DFT results

Formula; Symmetry; System; Method; Remark; Result
Pt12Sn3Pb; Im-3m; -; vdW-DF2; -; "electronic density of states near the Fermi level (within about 0.4 eV) 0.435 states/eV per atom; mixing energy relative to Pt3Sn and Pt3Pb in the Pm-3m structure 0.953 meV atom⁻¹"
Fe3Ga; I4/mmm, tetragonal; -; GGA-PBEsol; -; "electronic density of states near the Fermi level (within about 0.4 eV) 0.992 states/eV per atom; degree of spin polarisation around EF -24.53 %; arithmetic mean of the Voigt and Reuss shear moduli 73.43 GPa; Young's modulus (Voigt–Reuss–Hill average) 196.7 GPa; single-crystal elastic constant C11 366.5 GPa; single-crystal elastic constant C12 58.61 GPa"
Ba4Sn2Bi5; P2/m, monoclinic; -; r2SCAN+rVV10+SOC; -; electronic density of states near the Fermi level (within about 0.4 eV) 0.447 states/eV per atom
1T-HfTe2; P-3m1; -; HSE06; -; electronic density of states near the Fermi level (within about 0.4 eV) 0.137 states/eV per atom
CaMgCu; Pbcm, orthorhombic; Ca_i^0 defect, supercell size: 24 atoms; GGA-PBEsol; -; electronic density of states near the Fermi level (within about 0.4 eV) 0.537 states/eV per atom
Ti3VGeSi7; P2, monoclinic; -; optB88-vdW; -; electronic density of states near the Fermi level (within about 0.4 eV) 0.348 states/eV per atom
GdTe3; -; Br substituting for Te (6-fold site) in a sheet, 1 in 24; GGA-PBEsol; -; "electronic density of states near the Fermi level (within about 0.4 eV) 0.336 states/eV per atom; total spin moment per cell 55.49 Bohr magnetons; largest local magnetic moment (spin contribution) 6.970 Bohr magnetons"
V3B2; P4/mbm, tetragonal; Au_V defect (12-fold site), sublattice concentration 1/18; r²SCAN; -; electronic density of states near the Fermi level (within about 0.4 eV) 0.408 states/eV per atom
MnAl; Pm-3m, cubic; Cu_Mn defect, sublattice concentration 1/16; r²SCAN; -; "electronic density of states near the Fermi level (within about 0.4 eV) 0.491 states/eV per atom; degree of spin polarisation around EF -37.86 %; total spin moment per cell 48.24 Bohr magnetons; largest local magnetic moment (spin contribution) 3.397 Bohr magnetons"
NbW3S3Se5; P3m1, trigonal; N_S defect (site 1 of 3), sublattice concentration 1/9; GFN1-xTB (tight binding); -; electronic density of states near the Fermi level (within about 0.4 eV) 0.447 states/eV per atom
RuRh6Pd; P4/mmm, tetragonal; Rh_Pd^0 defect, supercell size: 32 atoms; r²SCAN; -; electronic density of states near the Fermi level (within about 0.4 eV) 1.207 states/eV per atom
La2Ir4CuP3; P-4m2; As substituting for P (5-fold site), 1 in 9; HSE06; -; electronic density of states near the Fermi level (within about 0.4 eV) 0.249 states/eV per atom
Sc6In2O; Fm-3m, cubic; V_O^0 defect, supercell size: 36 atoms; r²SCAN; -; electronic density of states near the Fermi level (within about 0.4 eV) 1.053 states/eV per atom
TiPt6Ga; P4/mmm, tetragonal; -; GGA-PBEsol; -; electronic density of states near the Fermi level (within about 0.4 eV) 0.486 states/eV per atom
Ta4GaGeC2; P-6m2, hexagonal; Zr_Ta defect (site 2 of 2), sublattice concentration 1/16; HSE06; -; electronic density of states near the Fermi level (within about 0.4 eV) 0.331 states/eV per atom
Sn5Te7; P-3m1, trigonal; Bi_Sn defect (site 2 of 3), sublattice concentration 1/15; HSE06; -; electronic density of states near the Fermi level (within about 0.4 eV) 0.427 states/eV per atom
MgPtAl5; P4/mmm, tetragonal; -; AM05; -; electronic density of states near the Fermi level (within about 0.4 eV) 0.340 states/eV per atom
Ta15MoSi8; Imm2, orthorhombic; -; r²SCAN; -; electronic density of states near the Fermi level (within about 0.4 eV) 0.564 states/eV per atom
IrZn15; P-6m2, hexagonal; Ag_Zn defect (site 1 of 5), sublattice concentration 1/45; GGA-PBEsol; -; electronic density of states near the Fermi level (within about 0.4 eV) 0.243 states/eV per atom
Pt13Ni3; Amm2, orthorhombic; V_Ni^0 defect (next to 1 Ni and 11 Pt), supercell size: 32 atoms; r²SCAN; -; "electronic density of states near the Fermi level (within about 0.4 eV) 1.133 states/eV per atom; degree of spin polarisation around EF -24.79 %; total spin moment per cell 12.75 Bohr magnetons; largest local magnetic moment (spin contribution) 1.191 Bohr magnetons"
Mn4GaAl3; Pmmm, orthorhombic; Al_Mn^0 defect (next to 6 Al, 2 Ga and 4 Mn), supercell size: 32 atoms; HSE06; -; "electronic density of states near the Fermi level (within about 0.4 eV) 0.337 states/eV per atom; degree of spin polarisation around EF -38.85 %; total spin moment per cell 50.6 Bohr magnetons; largest local magnetic moment (spin contribution) 3.741 Bohr magnetons"
B2 RhAl; Pm-3m, cubic; Sc_Rh defect, sublattice concentration 1/16; r²SCAN; -; electronic density of states near the Fermi level (within about 0.4 eV) 0.338 states/eV per atom
Zr2TaMoC4; P1; Nb substituting for Ta, 1 in 4; HSE06; doubtful: the cells may differ in a second way, such as a distortion that only some of them made, so their differences needn't come from the stated change; electronic density of states near the Fermi level (within about 0.4 eV) 0.242 states/eV per atom
Zr3Nb2Sn3; P6_3/mcm, hexagonal; In_Sn defect, sublattice concentration 1/12; r2SCAN+SOC; -; electronic density of states near the Fermi level (within about 0.4 eV) 0.625 states/eV per atom